## silicon (100) surface in the 2×1 reconstruction with one hydrogen atom at each end of every dimer, etch step (*Si)2(*SiH)SnH + H2O2(g) → (*Si)2SnH(OH) + *SiH(OH) (H2O2 breaking the Sn-Si dimer bond; Sn in place of the reacting Si atom), simulation box with 1.18 nm² in-plane area
r2SCAN+rVV10 results
Sn-O distance at the transition state (a bond that the reaction forms): 3.43 Å
Si-O distance at the transition state (a bond that the reaction forms): 1.98 Å
TS bond distance of the O–O bond cleaved in the reaction: 1.74 Å
scissile Sn–Si bond length in the transition structure: 2.66 Å
TS imaginary frequency (lower bound): 715 1/cm